(101)-oriented α-cristobalite SiO2 with a single-silanol surface concentration of 4.9 × 10¹⁴ cm⁻², surface O atom (bonded to Si, and to Mo of the adsorbate; 0.2 Å below the adsorbate-free surface's top heavy atom) beside the adsorbed product of the step O-Mo(NtBu)2(NMe2)* + H2O → O-Mo(NtBu)(NHtBu)(NMe2)(OH)* (earlier: Mo(NtBu)2(NMe2)2 binds at O-H and loses NMe2 as HNMe2), θ = 0.61 nm⁻² / HSE06 ΔSCF on r2SCAN+rVV10 geometries (remark: its lab check passed, but had no case like this; the product may have lower forms) / core-level O 1s binding energy (from the vacuum level of the adsorbate-free surface, calibrated to one measured line): 536.63 eV / core-level O 1s binding-energy shift (relative to the substrate's own line): -1.32 eV
OH-terminated amorphous HfO2 (6.7 OH nm⁻²), surface O atom (bonded to 2 Hf, and to Al of the adsorbate; 1.4 Å below the adsorbate-free surface's top heavy atom) beside the adsorbed product of the step O-AlMe2* + H2O → O-AlMe(OH)* + CH4 (earlier: AlMe3 monomer binds at O-H and loses Me as CH4), θ = 0.84 nm⁻² / PBEsol ΔSCF on r2SCAN+rVV10 geometries (remark: its lab check passed, but had no case like this; one small patch, and a learned potential made the glass; the product may have lower forms) / core-level O 1s binding energy (from the vacuum level of the adsorbate-free surface, calibrated to one measured line): 535.19 eV / core-level O 1s binding-energy shift (relative to the substrate's own line): 0.68 eV